DFT results

According to r²SCAN, La₃Si₂Zn₂ (space group #71) has a formation energy of -0.67 eV per atom.

According to r2SCAN+U, ilmenite-type MgMnO₃ has a hole mass (in the ab plane) of 3.0 m_e and a hole mass (along c) of 5.8 m_e.

According to r2SCAN+rVV10, I₆In₂K₃Tl (space group #12) has a mean Bader basin volume (K) of 22.8 Å³, a mean Bader basin volume (Tl) of 34.1 Å³, a mean Bader basin volume (In) of 33.2 Å³ and a mean Bader basin volume (I) of 56.8 Å³.

According to r2SCAN+SOC, CaO₄Y₂ (space group #62) has a valence spin splitting of 0.00 meV, a valence spin splitting coefficient α of 0.00 eV Å, a conduction spin splitting of 0.00 meV and a conduction spin splitting coefficient α of 0.00 eV Å.